Computed values

Compound, System, Functional, Remark, Result
Me-amd adsorbed on Si-terminated NiSi2(111) precovered with 5.2 CH3 per nm², "1.15 nm² cell, Me-amd: N,N'-dimethylacetamidinate", rev-vdW-DF2, this method missed its lab check on clean surfaces, formation energy w.r.t. CH4(g) + NH3(g) + H2(g) 3.45 eV; change in adsorption energy relative to the clean surface (positive = weaker binding) 0.41 eV
adsorbed SiH2Cl on the Si-terminated CoSi2(111) slab with a preadsorbed iPr-amd coverage of 1.3 nm⁻², "1.49 nm² cell, iPr-amd: N,N'-diisopropylacetamidinate", rev-vdW-DF2, this method missed its lab check on clean surfaces, formation energy w.r.t. SiH4(g) + HCl(g) + H2(g) -1.75 eV